{"compound": "UPtGe", "space_group": "P-62m", "method": "PET-OMat-S (machine-learned potential)", "lowest q = 0 optical phonon frequency ν_opt (minus sign if imaginary) [1/cm]": 38.98}
{"compound": "Y6IrTeSe", "space_group": "P-62c", "method": "PET-MAD-S 1.6 (machine-learned potential)", "lowest q = 0 optical phonon frequency ν_opt (minus sign if imaginary) [1/cm]": -26.16}
{"compound": "Sb2S2Se", "space_group": "R3m", "method": "rev-vdW-DF2", "lowest q = 0 optical phonon frequency ν_opt (minus sign if imaginary) [1/cm]": 51.04}
{"compound": "SnHg2STe2", "space_group": "P3m1", "method": "SG4", "lowest q = 0 optical phonon frequency ν_opt (minus sign if imaginary) [1/cm]": 22.94}
{"compound": "Cr5Ga2C3", "space_group": "R-3m", "method": "PET-OMat-S (machine-learned potential)", "lowest q = 0 optical phonon frequency ν_opt (minus sign if imaginary) [1/cm]": 81.99}
{"compound": "Ta2Cr3", "space_group": "I4/mmm", "method": "SevenNet-0 (machine-learned potential)", "lowest q = 0 optical phonon frequency ν_opt (minus sign if imaginary) [1/cm]": 56.49}
{"compound": "Ta2CuCo3Ni2", "space_group": "Cmmm", "method": "DFT (PBEsol)", "lowest q = 0 optical phonon frequency ν_opt (minus sign if imaginary) [1/cm]": 119.0}
{"compound": "RbNa2P", "space_group": "R3m", "method": "DFT (PBEsol)", "lowest q = 0 optical phonon frequency ν_opt (minus sign if imaginary) [1/cm]": 55.49}